First-principles data

| Crystal | Space group | System | Theory | Result |
|---|---|---|---|---|
| Cu2ZnSnS4 (CZTS) | #31 | (210) face, top layer Cu2ZnSnS4, then Cu2ZnSnS4 | r2SCAN | Δz of surface Sn (positive away from the slab center) 0.43 Å; Δz of surface Zn (positive away from the slab center) -0.56 Å; Δz of surface Cu (positive away from the slab center) -0.62 Å |
| Bi2OSe2(100) surface | #129 | top layer Bi2OSe2, then Bi2OSe2 | r2SCAN+rVV10 | Δz of surface O (positive away from the slab center) -0.34 Å |
| half-Heusler LiCdAs(100) surface | - | top layer half a plane of LiCd, then As | r2SCAN | Δz of surface Li (positive away from the slab center) -0.22 Å; Δz of surface Cd (positive away from the slab center) -1.28 Å |
| Cs2PtH6(111) surface | #225 | top layer Cs, then 3 H | r2SCAN | Δz of surface Cs (positive away from the slab center) -0.06 Å |
| HfRhCu2(112) surface | #139 | top layer HfRhCu2, then HfRhCu2 | r2SCAN | Δz of surface Rh (positive away from the slab center) 0.00 Å; Δz of surface Cu (positive away from the slab center) -0.06 Å; Δz of surface Hf (positive away from the slab center) -0.07 Å |
| Bi2In2Te5(10-11) surface | #164 | top layer Te, then Te, Bi, In and Te | r2SCAN+rVV10 | Δz of surface Te (positive away from the slab center) -0.31 Å |
| YAsP4(100) surface | #11 | top layer Y, then As | r2SCAN | Δz of surface Y (positive away from the slab center) -1.70 Å |
| CrN2 (chromium dinitride) | #194 | (10-10) face, top layer Cr, then 4 N | r2SCAN | Δz of surface Cr (positive away from the slab center) -0.15 Å |
| cubic Laves phase HfMo2(111) surface | - | top layer half a plane of Mo, then Hf | r2SCAN | Δz of surface Mo (positive away from the slab center) -0.28 Å |
| Ba2Ti3O8(31-1) surface | #12 | top layer O, then O and Ti | r2SCAN | Δz of surface O (positive away from the slab center) -0.06 Å |
| Mn2Fe(CN)6 (manganese(II) hexacyanoferrate(II)) | #162 | (10-11) face, top layer half a plane of N, then C, half a plane of N and MnC | r2SCAN | Δz of surface N (positive away from the slab center) -0.08 Å |
| TiRu4Al3(100) surface | #139 | top layer TiRu4Al3, then TiRu4Al3 | r2SCAN | Δz of surface Al (positive away from the slab center) -0.03 Å; Δz of surface Ru (positive away from the slab center) -0.03 Å; Δz of surface Ti (positive away from the slab center) -0.11 Å |
| K2MnP2S6 | P21/c | (010) surface, ending in K over S | r2SCAN+rVV10 | Δz of surface K (positive away from the slab center) -0.41 Å |
| Ba3V2O7(112) surface | #139 | top layer BaO, then 2 O | r2SCAN+U | Δz of surface Ba (positive away from the slab center) -0.06 Å; Δz of surface O (positive away from the slab center) 0.57 Å |
| Rb2CrO4 (rubidium chromate) | #62 | (010) face, top layer O, then Rb2CrO2 | r2SCAN | Δz of surface O (positive away from the slab center) -0.14 Å |
| La3BiSe6(110) surface | #36 | top layer Se, then La | r2SCAN+rVV10 | Δz of surface Se (positive away from the slab center) 0.11 Å |